Computed values

With r²SCAN+rVV10, we obtain for CaLa2YSb4 (P2/m) a DOS(EF) (with SOC) of 0.50 per eV per atom.

Calculations on BiInNbO6 (P4_2nm) with r²SCAN yield a DOS(EF) (with SOC) of 0.18 per eV per atom.

With r²SCAN, we obtain for La2Au5Si3 (Ibam) a DOS(EF) (with SOC) of 0.42 per eV per atom.

Calculations on Ba2AgAu3Sn4 (P-4m2) with r²SCAN yield a DOS(EF) (with SOC) of 0.41 per eV per atom.

Calculations on Ca2Ir2Ge2B (C2/m) with r²SCAN yield a DOS(EF) (with SOC) of 0.23 per eV per atom.

With r²SCAN, we obtain for V2Rh5Pt5 (C2/m) a DOS(EF) (with SOC) of 0.88 per eV per atom and a cohesive energy including spin-orbit coupling of 5.47 eV per atom.

With r²SCAN, we obtain for Sc3Pd2Pt (P4/mmm) a DOS(EF) (with SOC) of 0.58 per eV per atom.

Calculations on Rh7Bi (Fm-3m) with r²SCAN yield a DOS(EF) (with SOC) of 1.07 per eV per atom.